Simulation summary

Sc8Ni7CuP8 (Pm), non-spin-polarized
functional: r2SCAN
volume per atom: 13.9 Å³ per atom